DFT-r2SCAN predicts that the (101) surface plane of lanthanum silicide (La₃Si) (Cmcm, #63) has a WF of 3.13 eV.
DFT-r2SCAN predicts that the (100) surface of Sc5Ir4Ga (Cmmm) has a WF of 3.94 eV.
DFT-r2SCAN predicts that the (113) surface of ScPt2In2 (Pmmn) has a WF of 4.14 eV.
DFT-r2SCAN predicts that the (113) surface of Ti2Os4AlSb (P4/mmm) has a WF of 4.32 eV.
DFT-r2SCAN predicts that the (001) surface plane of cobalt nickel gallium antimonide (CoNi₁₂Ga₂Sb) (P4/mmm, #123) has a WF of 4.34 eV.
DFT-r2SCAN predicts that the (001) surface plane of titanium tungsten boride (TiW₂B₄) (Pmma, #51) has a WF of 4.48 eV.
DFT-r2SCAN predicts that the (112̄1) surface plane of terbium iridium boride (TbIr₃B₂) (P6/mmm, #191) has a WF of 4.60 eV.
DFT-r2SCAN gives the (011̄8) surface plane of scandium hafnium carbide (ScHf₃C₄) (R3̄m, #166) a WF of 4.48 eV.
DFT-r2SCAN gives the (0001) surface of YRh3 (P63/mmc) a WF of 2.90 eV.
DFT-r2SCAN gives the (0001) surface plane of Cu-Be compound CuBe₃ (P6₃/mmc, #194) a WF of 5.22 eV.
DFT-r2SCAN predicts that the (111) surface plane of Pd-Al compound PdAl₂ (Fm3̄m, #225) has a WF of 4.13 eV.
DFT-r2SCAN gives the (201) surface plane of terbium nickel phosphide (TbNi₂P) (Pnma, #62) (no spin) a WF of 3.44 eV.
DFT-r2SCAN predicts that the (010) surface plane of Fe-Ni compound Fe₃Ni (Cmmm, #65) has a WF of 4.71 eV.
DFT-r2SCAN predicts that the (202̄1) surface plane of niobium tungsten carbide (Nb₂WC₃) (P6̄2m, #189) has a WF of 3.45 eV.
DFT-PBEsol predicts that the (221) surface plane of iron niobium oxide (FeNb₂O₃) (P4/mmm, #123) has a WF of 4.43 eV.
DFT-r2SCAN predicts that the (101) surface plane of manganese iron silicide (MnFe₅Si₄) (C2/m, #12) has a WF of 4.63 eV.
DFT-r2SCAN predicts that the (111) surface plane of Ti-Pt-Al compound TiPt₅Al (P4/mmm, #123) has a WF of 5.03 eV.
r²SCAN+rVV10 gives the (010) surface plane of copper iridium telluride (CuIrTe₄) (P2₁/c, #14) a WF of 4.65 eV.
DFT-r2SCAN gives the (110) surface plane of titanium germanide (Ti₃Ge) (I4̄, #82) a WF of 3.74 eV.
DFT-r2SCAN gives the (0001) surface plane of Ru-Zn compound RuZn (R3̄m, #166) a WF of 4.53 eV.
DFT-r2SCAN gives the (112) surface plane of U-Co-Ga compound UCoGa₅ (P4/mmm, #123) a WF of 4.03 eV.
r²SCAN+rVV10 predicts that the (103) surface plane of mercury thallium indium phosphide (HgTlIn₂P₄) (I4̄2m, #121) has a WF of 5.05 eV.
r²SCAN+rVV10 predicts that the (010) surface plane of TaNi₅PoSe (Cmmm, #65) (no spin) has a WF of 4.06 eV.
DFT-r2SCAN predicts that the (100) surface plane of barium cobalt phosphide (BaCo₂P₄) (I4/mmm, #139) has a WF of 4.01 eV.
DFT-r2SCAN predicts that the (201) surface plane of Na-Cu-Zn-Sn compound NaCu₄Zn₅Sn₂ (P4/mbm, #127) has a WF of 3.81 eV.
DFT-r2SCAN gives the (101) surface plane of Y-Rh compound Y₅Rh₄ (Pnma, #62) a WF of 3.22 eV.
DFT-r2SCAN predicts that the (118) surface plane of scandium nickel aluminum germanide (Sc₂NiAl₄Ge₂) (I4/mmm, #139) (no spin) has a WF of 3.94 eV.
DFT-r2SCAN gives the (101) surface of Hf5NbC5 (C2/m) a WF of 3.53 eV.
DFT-r2SCAN gives the (031) surface plane of nickel platinum silicide (NiPt₂Si₆) (Immm, #71) (no spin) a WF of 4.55 eV.
DFT-r2SCAN predicts that the (103) surface plane of copper nickel manganese sulfide (CuNiMn₂S₄) (I4̄2m, #121) has a WF of 5.71 eV.
DFT-r2SCAN predicts that the (022̄1) surface plane of Ni-Ga compound Ni₂Ga₃ (P3̄m1, #164) (no spin) has a WF of 4.36 eV.
DFT-r2SCAN gives the (011̄5) surface plane of zirconium tantalum nitride (Zr₃TaN₄) (R3̄m, #166) a WF of 2.81 eV.